Calculated properties

Crystal	Symmetry	System	Theory	net magnetic moment μ [μB per atom]
Nb2Co	P-3m1	-	MGGAC	0.46
TaFe	Pm-3m	tetrahedral magnetic structure	LDA	0.00
Fe2PtPd4Ni5	Pm	+0.75% biaxial strain in the (001) plane	PBEsol	0.90
ZrMnTe4	P-3m1	in the TiMnTe4 lattice	rev-vdW-DF2	0.43
Pt3Ni	P4/mmm	-	PBEsol+SOC	0.28
CoCrRhSe4	Cm	spin-parallel state	r2SCAN	0.57
BaCaMnCoO5	I4/mmm	-	HSE06	0.78
NbTa3Co7Cu	P3m1	shear strain of +4.5% between the [1-100] and [0001] directions	MGGAC	0.84